wurtzite AlN with Si on 18.8% of the cation sites and compensating vacancies on 6.25% of the cation sites, stress-free, one quasi-random Al36Si9N48 cell, single domain / PBEsol (remark: not checked against measurements) / elastic constant C11 351 GPa / elastic constant C12 123 GPa / elastic constant C13 97 GPa / elastic constant C33 321 GPa / elastic constant C44 104 GPa
perovskite SrZrO3, (001) film at -2% biaxial strain, space group P21/m, pseudocubic axes a ≤ b, single domain at 0 K and fixed strain / r2SCAN+rVV10 with PBEsol's Born charges and ε∞ (remark: not checked against measurements) / mean static permittivity 32.3 / static permittivity normal to the film 41.2 / static permittivity along a 26.6 / static permittivity along b 28.9 / static permittivity along c 41.2
molybdenum mononitride [#62], Ag dissolved, chemical-potential range limited by precipitation of the pure elements or by vacancies forming spontaneously, without other compounds as competing phases / r2SCAN (remark: this method missed its lab check; the perfect host can distort, which makes this less sure; this route is in doubt) / equilibrium activation energy of diffusion by Mo vacancies, from its most stable site (Mo-rich) 3.31 eV / equilibrium activation energy of diffusion by Mo vacancies, from its most stable site (N-rich) 2.29 eV
amorphous InZnO_x (In/Zn = 5/1), In atom (bonded to 5 O at 2.07 to 2.28 Å), defect-free, melt-quenched sample 2 / HSE06 on r2SCAN geometries (remark: such values missed their lab check, which had only other elements; a learned potential made the glass) / quadrupole coupling C_Q of ¹¹⁵In 93 MHz
amorphous In-Zn oxide (In:Zn = 1:3), O atom (bonded to 2 In and 2 Zn; 2.91 Å from the defect) at an O vacancy holding one H (charge +1; as H on metal; the missing O was bonded to 2 In and 2 Zn; nearest metals Zn at 1.8 Å, Zn at 2.3 Å, In at 2.5 Å, In at 2.6 Å and Zn at 2.8 Å) / r2SCAN (remark: such values missed their lab check; a learned potential made the glass) / quadrupole coupling C_Q of ¹⁷O -3.60 MHz / field-gradient asymmetry η 0.82
Si(100)-(2×1):H with one H on each dimer atom, etch step (*Ge)2(*SiH)SiH + H2O2(g) → (*Ge)2SiH(OH) + *SiH(OH) (H2O2 breaking the Si-Si dimer bond; Ge in place of two of the site's Si neighbours), simulation cell with a 1.18 nm² cross-section parallel to the surface / RPBE//r2SCAN+rVV10 (remark: not checked against measurements) / adsorption energy before reaction (negative if bound) 0.10 eV / reaction energy (from the separated reactants to the product, at the best site found) -4.36 eV
Si-doped rutile TiO2 (4 Si replacing Ti in 8 formula units), SG Cm, 1 SQS cell, unstressed, ideal-rutile axes a ≤ b / r2SCAN+rVV10 (remark: this method missed its lab check; the cell is polar, so this may be a frozen ferroelectric's response; undoped rutile TiO2 comes out much too soft) / soft-mode frequency along a 204 cm-1 / soft-mode frequency along b 204 cm-1 / soft-mode frequency along c 289 cm-1 / soft-mode share of the ionic permittivity along a 0.21 / soft-mode share of the ionic permittivity along b 0.21 / soft-mode share of the ionic permittivity along c 0.22
an O vacancy in amorphous In-Ga oxide (In:Ga = 1:5) / DD-PBE0 + transition-state theory with r2SCAN prefactors (remark: a learned potential made the glass; not checked against measurements) / standard deviation over samples of the activation energy of the defect's diffusivity (charge +2, 100 to 400 °C) 0.27 eV
BN(C(CH3)(NCH3))(CH3) adsorbed on Ni(111) / RPBE//rev-vdW-DF2 (remark: the same calculation in rev-vdW-DF2 missed its lab check) / formation energy (against BH3(g), NH3(g), CH4(g) and H2(g)) 3.51 eV
o-hafnium oxide [#29], V(O)-V(O) complex, charge +1, spin 1/2, on the O site with 3 Hf at a mean 2.10 Å and the O site with 4 Hf at a mean 2.18 Å, about C1 symmetry, nucleus: Hf with 6 O at 2.10 to 2.21 Å, with the most spin / PBEsol on HSE06 geometries (remark: the electron may be partly the host's own) / net spin on the atom (in its Voronoi cell) 0.192 electrons
clean (110) facet of W, reaction Hf(MeCp)2Me(OMe) → Hf(MeCp)2(OMe)* + Me* (Hf(MeCp)2Me(OMe) = methoxo(methyl)bis(methylcyclopentadienyl)hafnium) at a full inhibitor layer of butylphosphonic acid (bound by BuPO3H2 → PC4H10O3* + ½ H2; 5.4 per nm²), less one molecule per cell,, cell footprint 1.48 nm² / rev-vdW-DF2//r2SCAN+rVV10 (remark: not checked against measurements; from a constrained structure, not a true saddle; the inhibitors move aside, over an unknown barrier; the reference layer relaxed to a lower form) / transition-state energy (relative to the separated reactants) 6.22 eV / activation barrier (from the adsorbed state) 6.80 eV / shift of the transition-state energy by the inhibitor (inhibited less uninhibited surface, each at its best site) 8.76 eV
electron-induced heterolytic cleavage O3 → O2⁺ + O⁻ in the gas phase, parent molecule: ozone / B2GP-PLYP-D3(BJ)//ωB97X-D3(BJ) (remark: not checked against measurements) / thermochemical threshold energy at 0 K 10.96 eV
reaction Si2H6* → 2 SiH3* on Si-terminated NiSi2(111) precovered with 3.3 acac per nm², 1.54 nm² cell, acac: acetylacetonate / harmonic transition-state theory on RPBE//rev-vdW-DF2 / log10 of the forward rate constant in s⁻¹ (200 °C) -15.5 / log10 of the forward rate constant in s⁻¹ (300 °C) -11.0 / log10 of the forward rate constant in s⁻¹ (400 °C) -7.9 / log10 of the backward rate constant in s⁻¹ (300 °C, per site at unit coverages) -6.6 / log10 of the reaction probability per collision from the gas (300 °C, if the layer doesn't block it) -25.9
a-In–Ga–Zn–O with cation ratio In:Ga:Zn = 3:1:2, O atom (bonded to 1 In and 2 Ga; 3.15 Å from the defect) at an O vacancy (charge +2; the missing O was bonded to 2 In, 1 Ga and 1 Zn; nearest metals In at 2.1 Å, In at 2.3 Å, Ga at 2.4 Å, Zn at 2.9 Å and Ga at 3.3 Å) / HSE06 on r2SCAN geometries (remark: such values missed their lab check; a learned potential made the glass; includes a lasting rearrangement of the glass) / quadrupole coupling C_Q of ¹⁷O 4.78 MHz
gaseous SiMe2(NH2), name: amidodimethylsilicon / ωB97M-V//ωB97X-D3(BJ) / Si 3p share of the orbital emptied by vertical ionization 50 % / N 2p share of the orbital emptied by vertical ionization 15 % / Si 3s share of the orbital emptied by vertical ionization 14 % / H 1s share of the orbital emptied by vertical ionization 7 % / C 2p share of the orbital emptied by vertical ionization 6 % / share of the orbital emptied by vertical ionization that lies outside the free atoms' occupied shells 5 %
amorphous Si3N4 surface with 4.3 NH2 nm⁻² and 4.3 NH nm⁻², reaction N-H* + Ru(EtCp)2 → N-Ru(EtCp)* + EtCpH (Ru(EtCp)2 = bis(ethylcyclopentadienyl)ruthenium) at a full inhibitor layer of acetylacetone (enol) (bound by Hacac + NH2* → C5H7O2* + NH3; 3.4 per nm²), less one molecule per cell,, cell footprint 1.16 nm² / HSE06-D3(BJ)//r2SCAN+rVV10 (remark: not checked against measurements; its edge-sharing tetrahedra may be unusually reactive; one patch of a glass that a learned potential made; the slab has a lower form) / transition-state energy (relative to the separated reactants) 2.86 eV / activation barrier (from the adsorbed state) 3.71 eV / shift of the transition-state energy by the inhibitor (inhibited less uninhibited surface, each at its best site) 1.19 eV / reaction energy (from the separated reactants to the adsorbed products) 2.22 eV / reaction energy (from the separated reactants to the separated products) 2.61 eV
the gas-phase dissociative electron attachment e⁻ + SnCl3(NiPr2) → SnCl3 + NiPr2⁻ / PBE0-D3(BJ)//ωB97X-D3(BJ) (remark: not checked against measurements) / thermochemical threshold energy at 0 K 1.74 eV
gaseous SiCl2BrI⁺, doublet, cation of: bromodichloroiodosilane / ωB97X-D3(BJ) / Hirshfeld spin population on the Br atom 0.29 / Hirshfeld spin population on the I atom 0.71
the product complex of the gas-phase reaction Hf(CH3)2Cp2 + Si(OH)2(OSiH3)2 → Hf(OSi(OH)(OSiH3)2)(CH3)2Cp + CpH, singlet; second reactant: a molecular model of a geminal silanol; surface modeled: silica / PBE0-D3(BJ)//ωB97X-D3(BJ) (remark: not checked against measurements) / enthalpy at 298 K relative to the separated reactants -45.0 kJ/mol
hydrogenated a-SiCN containing 21 atom % H (Si46N32C26H28 supercell), one Kr atom / r2SCAN on r2SCAN+rVV10 geometries (remark: not checked against measurements; the glass is a bond-switching model; in some cells counted from a lower form of the glass) / solution energy at the lowest site (from the free gas, negative if bound, median over 5 cells) 0.04 eV
wurtzite Al0.75Sc0.25N with hafnium substituted on 6.25% of cation sites and a compensating cation-vacancy concentration of 2.08% of cation sites, (0001) epitaxial film, +1% biaxial strain, alloy modeled by one Al32Sc12Hf3N48 SQS / r2SCAN+rVV10 / mean Born effective charge of Al (perpendicular to c) 2.65 e / mean Born effective charge of Al (along c) 2.79 e / mean Born effective charge of Sc (perpendicular to c) 2.99 e / mean Born effective charge of Sc (along c) 3.41 e / mean Born effective charge of Hf (perpendicular to c) 3.63 e / mean Born effective charge of Hf (along c) 4.58 e
second TS in the Ge-O bond-breaking reaction of the GeO2 model cluster GeCl(OH)2-OGeH3 with HF2⁻(aq), 3 further explicit waters, etchant at 1 mol/L, associative path; at this point: H transfer / ωB97M-V/SMD//B3LYP-D4 / Ge-O Wiberg bond order (bond to the leaving group) 0.51 / intrinsic atomic orbital charge on the central Ge 1.64 e / intrinsic atomic orbital charge on the leaving O -0.84 e
amorphous SiO2 with a free OH surface concentration of 1.4 × 10¹⁴ cm⁻², one impact of a neutral 35 eV Ar atom, incident along the normal, aimed at a point 0.1 Å from the highest Si atom, on a line that passes 1.28 Å from O at the top and 1.96 Å from H 0.1 Å above the top, slab at 0 K, depths below the host's highest atom, negative above it / r2SCAN molecular dynamics (remark: one trajectory, not a mean; a learned potential made the glass) / kinetic energy of the projectile (at 39.8 fs) 2.20 eV / kinetic energy of the projectile (at 56.2 fs) 3.65 eV / kinetic energy of the projectile (at 71 fs) 3.76 eV / kinetic energy of the projectile (at 86 fs) 3.75 eV
B20 ruthenium monosilicide, I(Si) defect, using elemental reference phases for the atomic chemical potentials / rev-vdW-DF2 with HSE06 band edges (remark: an unsure finite-size correction; not checked against measurements) / formation energy with Fermi level in mid gap 5.72 eV / most stable charge with Fermi level in mid gap 2 e